Calculated properties

trigonal SnGeSi2O8 (space group #143), at p = 6 GPa / GGA-PBEsol (remark: doubtful) / hole eff. mass (directional harmonic avg.) 1.190 m_0